Sn at the Σ3 (112)[1-10] symmetric tilt grain boundary (coherent twin) in bcc Mo (substituting for Mo, 2.74 solute atoms per nm²) was studied in r2SCAN + Landauer transport (remark: this method missed its lab check on pure metals' clean boundaries; may not be converged), where its change in specific resistance relative to the clean grain boundary equals 0.227 fΩ m², its area-specific resistance equals 0.887 fΩ m², its mean electron reflectance equals 51.6 % and its Landauer conductance per unit area equals 0.5810 ×10¹⁵ S/m².
Cu substituting for Al at the Σ5 (310)[001] symmetric tilt grain boundary in L12 Al3Sc (solute coverage of 0.95 nm⁻²) was studied in LAK + Landauer transport (remark: the same calculation in r2SCAN missed its lab check on pure metals' clean boundaries; may not be converged), where its change in specific resistance relative to the clean grain boundary equals 0.030 fΩ m², its area-specific resistance equals 1.84 fΩ m², its mean electron reflectance equals 51.6 % and its Landauer conductance per unit area equals 0.2796 ×10¹⁵ S/m².
Within PBEsol + Landauer transport, Si substituting for Al at the Σ3 (112)[1-10] symmetric tilt grain boundary in CsCl-type RuAl (solute coverage of 2.29 nm⁻²) (remark: the same calculation in r2SCAN missed its lab check on pure metals' clean boundaries; the solute hardly binds there; the solute's site lies off the boundary plane; may not be converged) is found to have a change in specific resistance relative to the clean grain boundary of 0.021 fΩ m², an area-specific resistance of 0.643 fΩ m², a mean electron reflectance of 46.8 % and a Landauer conductance per unit area of 0.7279 ×10¹⁵ S/m².
Si at the Σ9 (221)[1-10] symmetric tilt grain boundary in fcc Ir (interstitially segregated, 2.25 solute atoms per square nanometre) was studied in LAK + Landauer transport (remark: the same calculation in r2SCAN missed its lab check on pure metals' clean boundaries; may not be converged), where its change in specific resistance relative to the clean grain boundary equals 0.084 fΩ m², its area-specific resistance equals 0.758 fΩ m², its mean electron reflectance equals 59.4 % and its Landauer conductance per unit area equals 0.7830 ×10¹⁵ S/m².
Within PBEsol + Landauer transport, the Σ5 (310)[001] symmetric tilt GB in CsCl-type NiAl with Sn on Ni sites (solute coverage of 1.29 nm⁻²) (remark: the same calculation in r2SCAN missed its lab check on pure metals' clean boundaries; may not be converged) is found to have a change in specific resistance relative to the clean grain boundary of 0.085 fΩ m², an area-specific resistance of 0.641 fΩ m², a mean electron reflectance of 39.2 % and a Landauer conductance per unit area of 0.6119 ×10¹⁵ S/m².
the MnP-type NiSi (110) twin boundary with Co in place of Ni (solute coverage of 2.94 nm⁻²) was studied in r2SCAN + Landauer transport (remark: this method missed its lab check on pure metals' clean boundaries; the solute hardly binds there; the solute's site lies off the boundary plane; may not be converged), where its change in specific resistance relative to the clean grain boundary equals -0.010 fΩ m², its area-specific resistance equals 1.16 fΩ m², its mean electron reflectance equals 41.3 % and its Landauer conductance per unit area equals 0.3552 ×10¹⁵ S/m².
Co solutes at the symmetric Σ3 (111)[1-10] tilt boundary in bcc W (interstitially segregated, 5.75 solute atoms per square nanometre) was studied in PBEsol + Landauer transport (remark: the same calculation in r2SCAN missed its lab check on pure metals' clean boundaries; may not be converged), where its change in specific resistance relative to the clean grain boundary equals -0.31 fΩ m², its area-specific resistance equals 1.10 fΩ m², its mean electron reflectance equals 50.6 % and its Landauer conductance per unit area equals 0.4591 ×10¹⁵ S/m².
Within r2SCAN + Landauer transport, Ag at the Σ9 (221)[1-10] symmetric tilt grain boundary in fcc Cu (substitutional (Cu replaced), solute loading 1.3 atoms per nm²) (remark: this method missed its lab check on pure metals' clean boundaries) is found to have a change in specific resistance relative to the clean grain boundary of 0.006 fΩ m², an area-specific resistance of 0.255 fΩ m², a mean electron reflectance of 22.5 % and a Landauer conductance per unit area of 0.8828 ×10¹⁵ S/m².
magnesium incorporated on the molybdenum sublattice at the [1-10]-axis (112) symmetric tilt grain boundary of C11b-phase MoSi2 (solute coverage of 4.89 nm⁻²) was studied in PBEsol + Landauer transport (remark: the same calculation in r2SCAN missed its lab check on pure metals' clean boundaries; may not be converged; sensitive to the cell, as the crystal has few channels), where its change in specific resistance relative to the clean grain boundary equals -4.5 fΩ m², its area-specific resistance equals 9.20 fΩ m², its mean electron reflectance equals 57.1 % and its Landauer conductance per unit area equals 0.06205 ×10¹⁵ S/m².
Mn at the (10-11)[1-210] symmetric tilt grain boundary in hcp Ru (substitutional (Ru replaced), solute loading 1.52 atoms per nm²) was studied in LDA + Landauer transport (remark: the same calculation in r2SCAN missed its lab check on pure metals' clean boundaries; the functionals differ widely on the added resistance; what a magnetic solute adds depends strongly on the functional; the functionals differ on the solute's moment; may not be converged; its magnetic state is unsure), where its change in specific resistance relative to the clean grain boundary equals 0.002 fΩ m², its area-specific resistance equals 0.284 fΩ m², its mean electron reflectance equals 31.6 % and its Landauer conductance per unit area equals 1.110 ×10¹⁵ S/m².
Within PBEsol + Landauer transport, O at the Σ7 (321)[-111] symmetric tilt grain boundary in fcc Rh (interstitial, 3.7 solute atoms per nm²) (remark: the same calculation in r2SCAN missed its lab check on pure metals' clean boundaries; the solute changed the boundary's structure; may not be converged) is found to have a change in specific resistance relative to the clean grain boundary of -0.067 fΩ m², an area-specific resistance of 0.440 fΩ m², a mean electron reflectance of 50.2 % and a Landauer conductance per unit area of 1.142 ×10¹⁵ S/m².
Within LAK + Landauer transport, P substituting for Al at the (101)[010] symmetric tilt grain boundary in θ-CuAl2 (solute coverage of 4.34 nm⁻²) (remark: the same calculation in r2SCAN missed its lab check on pure metals' clean boundaries; a lower structure of the clean boundary exists; may not be converged) is found to have a change in specific resistance relative to the clean grain boundary of 0.525 fΩ m², an area-specific resistance of 1.20 fΩ m², a mean electron reflectance of 53.5 % and a Landauer conductance per unit area of 0.4453 ×10¹⁵ S/m².
P substituting for Ti at the (011) twin boundary in C54 TiSi2 (0.88 solute atoms per nm², with a the shortest axis and c the longest) was studied in PBEsol + Landauer transport (remark: the same calculation in r2SCAN missed its lab check on pure metals' clean boundaries; may not be converged), where its change in specific resistance relative to the clean grain boundary equals 0.323 fΩ m², its area-specific resistance equals 1.11 fΩ m², its mean electron reflectance equals 40.3 % and its Landauer conductance per unit area equals 0.3647 ×10¹⁵ S/m².